We ran PET-OMat-S (machine-learned potential) on PbZn₂STe₂ [Imm2] and found that its E_form is -0.4 eV/atom.

When Ba3Zn2O5 [Immm] is calculated with BEEF-vdW (remark: doubtful: it includes the strain energy of another functional's geometry), the E_form is -2.1 eV/atom.